## hydroxylated (101) face of α-cristobalite SiO₂ with 4.9 OH nm⁻² present as single silanols, band of the torsion of OH bonded to Si (one mode per cell) at the reacting site before the step O-HfCl(OH)2* + H2O → O-Hf(OH)3* + HCl (earlier: HfCl4 binds at O-H and loses Cl as HCl, then H2O replaces the grafted group's Cl with OH, releasing HCl (twice)), lateral cell size 1.6 nm²
rev-vdW-DF2 results
remark: such values missed their lab check in r2SCAN+rVV10
vibrational frequency in the harmonic approximation: 786 cm-1